DFT results

PET-MAD-S 1.6 (machine-learned potential) predicts that the (010) face of orthorhombic intermetallic HfNb11 in Cmmm, no. 65 (film 7.0 angstroms in thickness) has a surface energy σ of 2.25 J/m2. HSE gives tetragonal PrAgSb2 (praseodymium silver antimonide) in P4/nmm, no. 129 a calculated energy gap of 0.00 eV.